First-principles data

We ran r²SCAN on HfMoC in P3m1 and found that its resistivity times mean free path, ρλ (in the basal plane) is 30.09 10⁻¹⁶ Ω m² and its resistivity times mean free path, ρλ (along c) is 39.41 10⁻¹⁶ Ω m². When δ-WN in P-6m2 (on the lattice of WC) is calculated with r²SCAN, the resistivity times mean free path, ρλ (in the basal plane) is 5.973 10⁻¹⁶ Ω m² and the resistivity times mean free path, ρλ (along c) is 5.005 10⁻¹⁶ Ω m². We ran GGA-PBEsol on NiAs-type IrSn in P63/mmc (+1.6% biaxial strain in the (0001) plane, other dimensions held) and found that its resistivity times mean free path, ρλ (in the basal plane) is 10.02 10⁻¹⁶ Ω m², its resistivity times mean free path, ρλ (along c) is 14.11 10⁻¹⁶ Ω m², its energy relative to the unstrained cell is 10.64 meV/atom and its mean in-plane stress, positive in tension is 5.281 GPa. We ran GGA-PBE on TaSiC2 in P3m1 and found that its resistivity times mean free path, ρλ (in the basal plane) is 14.79 10⁻¹⁶ Ω m² and its resistivity times mean free path, ρλ (along c) is 12.70 10⁻¹⁶ Ω m². When rock-salt ScS in Fm-3m (+2% equibiaxial strain in (111)) is calculated with RPBE, the resistivity times mean free path, ρλ (in the basal plane) is 9.164 10⁻¹⁶ Ω m², the resistivity times mean free path, ρλ (along c) is 9.210 10⁻¹⁶ Ω m², the energy relative to the unstrained cell is 5.820 meV/atom and the mean in-plane stress, positive in tension is 2.581 GPa. We ran r²SCAN on CuAl3 in I4/mmm and found that its resistivity times mean free path, ρλ (in the basal plane) is 5.931 10⁻¹⁶ Ω m² and its resistivity times mean free path, ρλ (along c) is 6.758 10⁻¹⁶ Ω m². When WTiC2 in P-4m2 (in the WSiC2 lattice) is calculated with GGA-PBEsol, the resistivity times mean free path, ρλ (in the basal plane) is 8.328 10⁻¹⁶ Ω m² and the resistivity times mean free path, ρλ (along c) is 17.09 10⁻¹⁶ Ω m². We ran GGA-PBEsol on rock-salt LaTe in Fm-3m (-3% biaxial strain in the (111) plane) and found that its resistivity times mean free path, ρλ (in the basal plane) is 14.50 10⁻¹⁶ Ω m², its resistivity times mean free path, ρλ (along c) is 14.01 10⁻¹⁶ Ω m², its energy relative to the unstrained cell is 6.807 meV/atom and its mean in-plane stress, positive in tension is -1.183 GPa. When β-Sn in I41/amd is calculated with GGA-PBEsol, the resistivity times mean free path, ρλ (in the basal plane) is 7.773 10⁻¹⁶ Ω m² and the resistivity times mean free path, ρλ (along c) is 9.261 10⁻¹⁶ Ω m². When γ-TiCu (+1% equibiaxial strain in (001)) is calculated with GGA-PBEsol, the resistivity times mean free path, ρλ (in the basal plane) is 9.572 10⁻¹⁶ Ω m², the resistivity times mean free path, ρλ (along c) is 14.22 10⁻¹⁶ Ω m², the energy relative to the unstrained cell is 1.451 meV/atom and the mean in-plane stress, positive in tension is 1.805 GPa. We ran r²SCAN on gamma TiAl (2 GPa) and found that its resistivity times mean free path, ρλ (in the basal plane) is 8.421 10⁻¹⁶ Ω m² and its resistivity times mean free path, ρλ (along c) is 10.59 10⁻¹⁶ Ω m². We ran GGA-PBE on hexagonal WC (ε_[0001] = -2.4%, uniaxial) and found that its resistivity times mean free path, ρλ (in the basal plane) is 19.90 10⁻¹⁶ Ω m², its resistivity times mean free path, ρλ (along c) is 32.62 10⁻¹⁶ Ω m², its energy relative to the unstrained cell is 17.43 meV/atom and its uniaxial stress, positive in tension is -22.25 GPa.